Calculated properties

Crystal  Symmetry  Functional  Remark  Current spin polarization along the optimal direction [%]  Maximum altermagnetic splitting ΔE_max [eV]  Mean altermagnetic spin-splitting energy ⟨ΔE⟩ [eV]
tetragonal Ca2CoRu3B4  P-4m2  DFT (r2SCAN)  not an altermagnet  0.00  0.00  0.000
rhombohedral Sc3Co8Sn  R3m  DFT (r2SCAN)  not an altermagnet  0.00  0.00  0.000
monoclinic V2WO8  Cm  r²SCAN+U  not an altermagnet  0.00  0.00  0.000